Calculated properties

[r2SCAN + a Boltzmann size-effect model] Nb3B4 [Immm], (101) top surface, current along [010], single crystal with fully diffuse surfaces (remark: not checked against measurements; its bulk resistivity comes from a calculation that missed its lab check): thin-film resistivity at 295 K and 5 nm thickness = 24.7 micro-ohm cm, thin-film resistivity at 295 K and 10 nm thickness = 17.6 micro-ohm cm, thin-film resistivity at 295 K and 20 nm thickness = 13.8 micro-ohm cm
[r2SCAN + a Boltzmann size-effect model] MoB [I41/amd], (100) top surface, current along [010], single crystal with fully diffuse surfaces (remark: not checked against measurements; its bulk resistivity comes from a calculation that missed its lab check): thin-film resistivity at 295 K and 5 nm thickness = 22.1 micro-ohm cm, thin-film resistivity at 295 K and 10 nm thickness = 17.2 micro-ohm cm, thin-film resistivity at 295 K and 20 nm thickness = 14.5 micro-ohm cm